Crystal & Case & Functional & Remark & Result \\
\hline
isolated slab with 8 metal-atom layers built from bulk P21/c Hf$_{0.5}$Zr$_{0.5}$O$_2$ in the (110) orientation & Hf and Zr planes interleaved one by one, top and bottom faces each gaining 1 O as peroxide per 38 Å² cell & one-shot HSE06 on r2SCAN+rVV10 orbitals and geometries & not checked against measurements & surface energy (mean of both faces, relative to the crystal and free O2 at 0 K) 1.60 J/m²; energy relative to the bulk monoclinic (P21/c) phase and free O2 at 0 K 477.8 meV per cation; energy of the crystal that it was cut from relative to the bulk monoclinic (P21/c) phase 0.1 meV per cation; energy change from the bare film (per O added as a peroxide, taking up O2, negative if favorable) 0.381 eV; change in ionisation energy from the bare film (from the bulk band edge, mean of both faces) 0.47 eV \\
a free-standing (001) film of 6 cation layers cut from tetragonal (P42/nmc) ZrO2 & indexed on a 3.6 × 3.6 × 5.2 Å cell, bare & PBEsol on r2SCAN+rVV10 geometries & not checked against measurements; it may have no barrier to the lower form; only metastable & surface energy (mean of both faces) 1.35 J/m²; energy relative to the bulk monoclinic (P21/c) phase 442.6 meV per cation; magnitude of the difference between its faces' vacuum levels 0.00 eV \\